First-principles data

When the 102 O atoms in amorphous Ga-Zn oxide (Ga:Zn = 5:1) (defect-free, quenched sample 4) is calculated with r2SCAN with semicore states (remark: such values missed their lab check; a learned potential made the glass), the avg. ¹⁷O QCC magnitude (C_Q, all sites) is 4.78 MHz, the average absolute ¹⁷O NQCC (C_Q) across the 86 sites bonded to 3 metal cations is 5.10 MHz and the average absolute ¹⁷O NQCC (C_Q) across the 15 sites bonded to 4 metal cations is 2.95 MHz. When the 78 O atoms in amorphous ternary oxide containing gallium and zinc in a mole ratio of 1 to 5 (quenched sample no. 7, free of defects) is calculated with r2SCAN with semicore states (remark: such values missed their lab check; a learned potential made the glass), the avg. ¹⁷O QCC magnitude (C_Q, all sites) is 3.06 MHz, the average absolute ¹⁷O NQCC (C_Q) across the 23 sites bonded to 3 metal cations is 4.32 MHz, the average absolute ¹⁷O NQCC (C_Q) across the 52 sites bonded to 4 metal cations is 2.53 MHz and the average absolute ¹⁷O NQCC (C_Q) across the 3 sites bonded to 5 metal cations is 2.61 MHz.